First-principles data

the gas-phase dissociative electron attachment e⁻ + SiHBr2 → SiBr2 + H⁻
functional: B2GP-PLYP-D3(BJ)//ωB97X-D3(BJ)
remark: not checked against measurements
thermochemical threshold at 0 K: 1.50 eV

the reactant complex of the gas-phase protolysis TiCl4 + CH3CH(CH3)OH → Ti(CH3CH(CH3)O)Cl3 + HCl, singlet
functional: ωB97X-D3(BJ)
distance between the H and Cl atoms that become bonded in the reaction: 2.58 Å
Mayer bond index of the H-Cl bond that the reaction creates: 0.03

titanium aluminum carbide Ti2AlC (P63/mmc, No. 194), vacancy-assisted Mo migration, substitutional on the Al site, paired with V_Al
functional: RPBE on r²SCAN geometries
remark: not checked against measurements; an upper bound; activation energies built on it missed their lab check
Em in the (001) plane: 0.81 eV
highest saddle-point energy for solute jumps, relative to the most stable solute–vacancy pair: 0.63 eV

RuO4 on an a-HfO2 surface with an OH density of 6.7 nm⁻², molecular adsorption, coverage 0.84 nm⁻²
functional: r²SCAN+rVV10
remark: the gap nearly closes, so it's sensitive to the cell and method; one small patch, and a learned potential made the glass
shortest O-Hf bond length between adsorbate and surface: 2.46 Å
largest Δr(Ru–O) upon adsorption: 0.029 Å

GaN(0001) covered by 3/4 ML NH2 + 1/4 ML NH3 at Ga atop sites, band of the N-H stretch of hydrogen-bonded NH2 bonded to Ga (3 modes per cell), cell covering 1.0 square nanometres
functional: PBEsol
remark: the slab has an unscreened polarization field
ω_harm (intensity-weighted mean): 3165 cm-1

3-atom Pt nucleus on an Al(111) substrate, lowest-energy geometry found, no chemical reaction with the support
functional: PBEsol
remark: the same calculation in r2SCAN+rVV10 missed its lab check
island binding energy per atom with respect to well-separated adatoms (> 0 if bound): 0.22 eV
energy required to detach a single atom from the cluster onto the bare surface as an isolated adatom: 0.42 eV
excess energy per atom relative to the bulk metal: -0.53 eV

N adatom on Si-terminated IrSi(011) (b < a < c setting)
functional: rev-vdW-DF2
minimum adsorbate–surface N–Si distance: 1.75 Å
minimum adsorbate–surface N–Ir distance: 2.01 Å

missing O atom near the interface of an Al2O3 film on GaN(0001), 1.1 Å into the amorphous Al2O3 from interface 2, the N face, (000-1), of GaN against Al2O3, total charge 0, reaction: among the atoms of the O vacancy + H2, a step that breaks O-Al, Al-O, Al-Al, Al-H and O-H and forms Al-O, Al-H, Al-H, Al-O, Al-H, Al-O and Al-H
functional: r2SCAN
remark: one path at one site in one model; the start differs between HSE06 and r2SCAN; not checked against measurements
energy of reaction (final minus initial state): -2.05 eV

reaction of [Pd(NH3)2(H2O)2]²⁺ with NH3 in water to give [Pd(NH3)3(H2O)]²⁺ and H2O
functional: PBE0-D3(BJ)/SMD//B3LYP-D4 with 12 explicit outer waters
remark: the same calculation in ωB97M-V/SMD missed its lab check; the method's mean absolute error on like measurements is 2.2 log units
log stability constant (log₁₀ K) at 25 °C: 10.9

gaseous ZnI2, name: zinc diiodide
functional: ωB97X-D3(BJ)
Zn(center)–I(ligand) distance: 2.398 Å
iodine–zinc–iodine angle: 180 deg

gas-phase reaction Al(MeCp)(CH3)2 → Al(MeCp)(CH3) + CH3
functional: RPBE//PBE0-D3(BJ)
remark: not checked against measurements
heat of reaction, ΔH, at 298 K: 273.6 kJ/mol

NH3-facilitated splitting of the Si–N linkage of Si(NH2)2F-NHSiH3 (a molecular model of silicon nitride) by water in aqueous media, plus 3 explicit H2O, etchant conc. 1 M, proceeding associatively
functional: LC-ωPBE-D3(BJ)/SMD//B3LYP-D4
remark: this method missed its lab check; probably overstates the barrier, as another protonated group would leave first; another path, with a much lower barrier, may be taken instead; ωB97M-V's Si-N barriers are far below those from measured etch rates
largest free energy barrier at 25 °C measured from the reactants or any preceding minimum: 49.8 kJ/mol
log10 of the Eyring rate constant per bond (s⁻¹) at 25 °C and 1 M etchant: 4.1

Ru(0001) (clean surface), reaction RuO4 → RuO3* + O* at a full inhibitor layer of CF3COOH (bound by CF3COOH → C2O2F3* + ½ H2; 6.3 per nm²), less one molecule per cell,, cell footprint 1.57 nm²
functional: optB88-vdW//r²SCAN+rVV10
remark: not checked against measurements; the inhibitors move aside, over an unknown barrier; the top may be a constrained point on the way into the layer
transition-state energy relative to the separated reactants: 0.60 eV
ETS(inhibited) − ETS(uninhibited), each at its best site: 5.16 eV

monoclinic (P21/c) Hf0.5Zr0.5O2 with Lu on 6.25% of the cation sites and compensating vacancies on 1.56% of the O sites, clamped to the polar phase's (001) plane at 0% biaxial strain, in its own lowest orientation, one quasi-random Hf15Zr15Lu2O63 cell
functional: r²SCAN+rVV10
remark: not checked against measurements
average clamped static dielectric constant: 18.2
strain-clamped static relative permittivity normal to the film, longest cell axis out of plane and unique twofold axis in plane: 15.4
average ion-clamped dielectric constant ε∞: 4.69
lowest principal static dielectric constant at constant strain: 15.2
intermediate principal static dielectric constant at constant strain: 19.5
maximum principal static dielectric constant, strain-clamped: 19.8

a-InGaZnO (In:Ga:Zn = 2:1:2), O atom (of a hydroxyl; neighbours Zn at 1.94 Å (which has 4 O), In at 2.06 Å (5 O); H at 0.979 Å; 0.98 Å from the defect) at interstitial H (charge +1; as a hydroxyl; nearest metals Zn at 2.5 Å, Zn at 2.5 Å, Zn at 2.5 Å, In at 2.6 Å and In at 2.7 Å)
functional: r²SCAN with a full core hole
remark: such values missed their lab check; a learned potential made the glass; the structure isn't a minimum in HSE06
O K-edge absorption onset shift relative to the same atom without the defect: 1.20 eV
O K-edge absorption centroid shift relative to the same atom without the defect: 1.05 eV

the reaction CH3N* → CH2N* + H* on Al/Sc-terminated Al3Sc(111)
functional: harmonic transition-state theory on rev-vdW-DF2
remark: this method missed its lab check on barriers
log10 of the forward rate constant in s⁻¹ at 200 °C: 4.4
log10 of the forward rate constant in s⁻¹ at 300 °C: 5.9
log10 of the forward rate constant in s⁻¹ at 400 °C: 7.0
log10 of the backward rate constant in site⁻¹ s⁻¹ at 300 °C and unit coverages: 10.2

gaseous Cu(hfac)(vtms), hfac: hexafluoroacetylacetonato, vtms: vinyltrimethylsilane
functional: PBE0-D3(BJ)
central-atom-to-ligand Cu-O distance: 1.941 Å
smallest Cu-C interatomic distance, central atom to ligand: 1.976 Å
maximum Cu-C distance between the central atom and its ligands: 1.983 Å
IAO charge on the central Cu: 0.91 e
Q_Bader of the central Cu: 0.77 e

a free-standing (100) film of 6 cation layers cut from polar orthorhombic (Pca21) Hf0.5Zr0.5O2, polar axis c, Hf and Zr in alternate planes, with 3 H2O taken up on each face per 26 Å² cell
functional: HSE06 on r²SCAN+rVV10 geometries
remark: not checked against measurements
E − E_ref (ref.: bulk monoclinic P21/c with isolated H2O at 0 K): -17.3 meV per cation
parent bulk phase energy with the monoclinic (P21/c) bulk set to zero: 66.5 meV per cation

rutile-type TiO2 with 1 In on the Ti sublattice and 1 F on the O sublattice per 8-formula-unit cell, most stable configuration found, cell and ions fully relaxed, Cm symmetry, ideal rutile axes (a ≤ b)
functional: r²SCAN+rVV10
remark: not checked against measurements; undoped rutile TiO2 comes out much too soft; includes local shifts around the defects
mean polar off-centring of titanium along the a axis: 0.008 Å
mean Ti polar displacement ⟨ub⟩: 0.008 Å
average c-axis polar displacement of titanium atoms: 0.009 Å
ionic polarisation using formal charges: 2.8 μC/cm2

NiSi2 (Fm-3m), Cr on Ni's site
functional: PBEsol
remark: not checked against measurements
one third of the trace of the isotropic elastic dipole tensor, Tr(P)/3 (positive if the defect expands the lattice): -2.7 eV

two-atom system of uncharged S and Sb in free space, energies in the center-of-mass system, collision at zero impact parameter, lowest state found
functional: scalar-relativistic MP2
remark: not checked against measurements
internuclear separation at closest approach for E = 1 eV: 1.772 Å
internuclear separation at closest approach for E = 3 eV: 1.707 Å
internuclear separation at closest approach for E = 10 eV: 1.568 Å
internuclear separation at closest approach for E = 30 eV: 1.364 Å
internuclear separation at closest approach for E = 100 eV: 1.074 Å
internuclear separation at closest approach for E = 300 eV: 0.816 Å

bare (0001) surface of hexagonal La2O3, reaction La* + WF6(g) → [1 W in La's place, with 3 F adsorbed]* + LaF3(g) at a top La atom (originally bonded to 6 O), simulation cell with a 1.20 nm² cross-section parallel to the surface
functional: r²SCAN+rVV10
remark: not checked against measurements
reaction energy ΔE of the surface conversion: -3.74 eV

monolayer MoS2 capped with amorphous Al2O3, O atom (bonded to 3 Al at 1.72 to 1.82 Å; 2.4 Å from the defect's centre; 2.6 Å into the amorphous Al2O3 from the interface) at an O dangling bond (backed by one Al) (charge -1; 1.3 Å into the amorphous Al2O3 from the interface) in a stack
functional: r²SCAN ΔSCF on HSE06+D3(BJ) geometries
remark: atoms' shifts narrowly missed their lab check; one small model of the interface
O 1s core-electron binding energy shift (ΔCEBE), zeroed at the interior average of the amorphous Al2O3 film without the defect: -0.11 eV

cleavage of iodine from surface-bound SiI2CH3, with SiICH3 and I both staying adsorbed, on TaSi2(10-12) terminated by silicon
functional: RPBE//rev-vdW-DF2
remark: not checked against measurements; the surface itself rearranges
ΔE_rxn (species adsorbed separately): -0.18 eV

AlTi2N MAX phase, r2SCAN-relaxed structure
functional: r²SCAN + Boltzmann transport with a constant mean free path
remark: this method missed its lab check; the bands' parts of the mean Hall coefficient nearly cancel, so unequal scattering could change even its sign
low-field ordinary Hall constant at 295 K for a field applied along the a direction (positive if hole-like): -0.206 ×10⁻¹⁰ m³/C
normal Hall coefficient at 295 K in a weak magnetic field parallel to c (negative for n-type conduction): -2.45 ×10⁻¹⁰ m³/C
ordinary ⟨RH⟩ (295 K, B → 0, orientation average): -0.953 ×10⁻¹⁰ m³/C

otherwise clean Si(001)-2×1, with its top layer of Ge, reaction SiHCl2* → SiCl2* + H* (decomposition of an adsorbed fragment; the group's H moves to a surface Ge atom that is two bonds from its site, and its Si atom bonds to a surface Ge atom that is three or more bonds from its site) at the two atoms of one dimer (Ge-SiHCl2 and Ge-H), 2.36 nm² cell
functional: rev-vdW-DF2//r²SCAN+rVV10
remark: r2SCAN+rVV10 missed its lab check on barriers; a bare dimer is flat rather than buckled in some state; a lower path may exist; a spin crossing wasn't calculated; its electronic state is in doubt
activation energy Ea: 1.55 eV
reverse activation energy from an intermediate: 0.42 eV

Si(111), with one H on each top Si atom, etch step (*Si)SiHF2 + HF(g) → *SiH + SiHF3(g) (HF breaking the last Si-Si back bond), 1.15 nm² cell
functional: transition-state theory on RPBE//r²SCAN+rVV10
remark: r2SCAN+rVV10 missed its lab check on barriers
log10 r (r in s⁻¹ per free site) from the gas phase at 1 Torr, 25 °C: -21.3
log10 r (r in s⁻¹ per free site) from the gas phase at 1 Torr, 250 °C: -11.1
log10 r (r in s⁻¹ per free site) from the gas phase at 1 Torr, 600 °C: -5.6

amorphous In-Ga oxide (In:Ga = 3:1), In atom (bonded to 6 O at 2.12 to 2.32 Å), defect-free, quenched sample 2
functional: HSE06 on r²SCAN geometries
remark: such values missed their lab check, which had only other elements; a learned potential made the glass
¹¹⁵In quadrupolar coupling constant C_Q: -207 MHz

Li atom inserted into amorphous TiO2, in charge state +1, mean value across supercells
functional: r2SCAN
remark: not checked against measurements; a learned potential made the glass
diffusion barrier for 10 Å of travel starting at the global-minimum site: 1.38 eV

the gas-phase reaction SiH2(NHtBu)2 + HF → SiH2F(NHtBu) + tBuNH2
functional: PBE0-D3(BJ)
remark: not checked against measurements; the barrier from the reactants' complex may be much higher
HTS − ΣH(separated reactants) at 298 K, one step: -1.8 kJ/mol
activation entropy ΔS‡ at 298 K and 1 bar, elementary step, referenced to the isolated reactants: -149 J/(mol K)

the aqueous equilibrium [TaO(OH)3(H2O)2] + C6H8O7 ⇌ [Ta(C6H6O7)(OH)3(H2O)] + 2 H2O, ligand, in any protonation state: citrate
functional: PBE0-D3(BJ)/SMD//B3LYP-D4 with 12 explicit outer waters
remark: not checked against measurements, and ωB97M-V/SMD's mean absolute error on binding constants is 1.8 log units
decadic logarithm of Keq at 25 °C: 7.2

baddeleyite (ZrO2), pair made of a Cl-for-O substitution and a H interstitial, charge +2, on the O site with 3 Zr at 2.05 to 2.16 Å, atom: O with 1 H at 0.98 Å, 3 Zr at 2.25 to 2.28 Å, 2 O at 2.57 to 2.72 Å and 1 Cl at 2.64 Å, 1.0 Å from the defect
functional: HSE06 ΔSCF on r²SCAN geometries
remark: such values missed their lab check
O 1s core-level shift relative to the same site in the perfect crystal: 2.41 eV
O 1s core-level binding energy shift relative to the average over O sites in the perfect crystal: 2.16 eV